Simulation summary

We ran MACE-MPA-0+D3(BJ) (machine-learned potential) on HgCd3MgSeTe4 in Cm and found that its ΔE_f is -0.4 eV/atom. We ran r²SCAN on Cd6Te3S2Se in Cm and found that its ΔE_f is -0.6 eV/atom. We ran PBEsol on NiSr2Ge in R3m and found that its ΔE_f is -0.4 eV/atom. When Fe5Cr4 in I4/mmm is calculated with PET-OMat-S (machine-learned potential), the ΔE_f is 0.1 eV/atom.